ZrSiC2 [R3m], uniaxially strained by +2.25% along [0001], zero transverse strain
functional: SevenNet-l3i5 (machine-learned potential)
energy relative to the unstrained cell: 5.929 meV/atom
uniaxial stress, positive in tension: 6.071 GPa

LuNi2Ge2 [I4/mmm]
functional: DFT-LDA
density of states within about 0.2 eV of the Fermi level: 0.636 states/eV per atom

3C-SiC [F-43m], +2% uniaxial strain along [001]
functional: DFT (PBEsol)
calculated smallest direct gap: 4.423 eV
observed: unstrained SiC (cubic, F-43m): smallest direct gap = 6.0 eV (300 K)

Ga2YN3 (gallium yttrium nitride) [I-4m2]
functional: DFT (PBEsol)
volume: 13 Å³ per atom

LaCu2 [P6/mmm], at 2.5 GPa
functional: DFT (PBEsol)
lattice constant a: 4.248 Å
lattice constant c: 3.674 Å
density: 7.694 g/cm³
mean distance to the nearest neighbour: 2.656 Å
shortest distance from Cu to its first shell of neighbours: 2.453 Å
longest distance from Cu to its first shell of neighbours: 2.453 Å
observed: LaCu2 (AlB2 type, P6/mmm) at ambient pressure: a = 4.346, c = 3.807 Å (X-ray powder diffraction)

NaTlO2 [R-3m]
functional: DFT-LDA
volume: 13 Å³ per atom

GaAlN2 (gallium aluminum nitride) [P3m1], -2.4% biaxial strain parallel to (0001)
functional: optB88-vdW
volume: 11 Å³ per atom

AgAl3 [I4/mmm]
functional: DFT (PBEsol)
resistivity times mean free path, ρλ (in the basal plane): 6.462 10⁻¹⁶ Ω m²
resistivity times mean free path, ρλ (along c): 7.278 10⁻¹⁶ Ω m²

BN [F-43m], at 2 GPa
functional: GW (G0W0@PBE)
calculated band gap: 6.1 eV
observed: BN (cubic, F-43m) at ambient pressure: band gap = 6.4 eV

Mo-Ru-Rh-Al compound MoRuRhAl [P4mm], at the lattice parameters of NbRuRhAl
functional: r2SCAN meta-GGA
mean distance to the nearest neighbour: 2.622 Å
mean distance from the Mo site to its 14 nearest neighbours: 2.882 Å

Ti-W-Cu-Ni compound TiWCuNi [F-43m]
functional: DFT (PBEsol)
density of states within about 0.2 eV of the Fermi level: 1.334 states/eV per atom
mean Fermi velocity: 2.097 10⁵ m/s
spin polarisation near the Fermi level: -5.33 %
largest spin moment on one atom: 0.194 μB

In4P3Sb [I-42m]
functional: revTPSS
calculated band gap: 0.4 eV

TaMo [Pm-3m]
functional: r2SCAN meta-GGA
electron-phonon coupling constant λ: 0.273
electrons' mean free path at 300 K: 15.47 nm

RbKTe (rubidium potassium telluride) [F-43m]
functional: rSCAN
remark: doubtful
hole mass (harmonic mean over directions): 2.561 m_e

fluorite-type AuIn2, under uniaxial strain of +1% in the [110] direction
functional: PBEsol+D3(BJ)
density of states within about 0.2 eV of the Fermi level: 0.348 states/eV per atom
mean Fermi velocity: 11.42 10⁵ m/s

VP2 (vanadium phosphide) [P6/mmm]
functional: DFT (PBE)
density of states within about 0.2 eV of the Fermi level: 0.886 states/eV per atom
mean Fermi velocity: 4.743 10⁵ m/s

LiNO3 [R-3c], +2.4% biaxial (0001) strain at constant perpendicular cell length
functional: HSE06@PBE
calculated smallest direct gap: 5.591 eV

Au-Ag-In compound Au2AgIn [P3m1]
functional: DFT (PBEsol)
elastic constant C33: 174.9 GPa
elastic constant C44: 31.06 GPa
Drude plasma energy (mean over directions): 6.589 eV
Drude plasma energy (in the basal plane): 6.415 eV
Drude plasma energy (along c): 6.924 eV
resistivity times mean free path, ρλ (mean over directions): 12.93 10⁻¹⁶ Ω m²

AlPt [Pm-3m], on the lattice of ScPt
functional: r2SCAN meta-GGA
density of states within about 0.2 eV of the Fermi level: 0.345 states/eV per atom
Drude plasma energy (mean over directions): 7.553 eV
resistivity times mean free path, ρλ (mean over directions): 9.119 10⁻¹⁶ Ω m²

ScInN2 (scandium indium nitride) [P4/mmm]
functional: DFT-LDA
remark: doubtful
electron effective mass: 0.31 electron masses

HfV2B6 (hafnium vanadium boride) [R-3m]
functional: TPSS
remark: doubtful: it includes the strain energy of another functional's geometry
energy of mixing from HfB2 and VB2 in the P6/mmm structure: 78.41 meV/atom

CuInSe2 (copper indium selenide) [R-3m]
functional: DFT (PBEsol)
formation energy: -0.2 eV per atom
observed: CuInSe2 (I-42d): formation enthalpy = -200 kJ/mol

ScAl2N3 (scandium aluminum nitride) [I-4m2]
functional: DFT (PBE)
electron effective mass: 0.47 electron masses

Cd2ZnTe3 (cadmium zinc telluride) [I-4m2]
functional: DFT (PBE)
volume: 34 Å³ per atom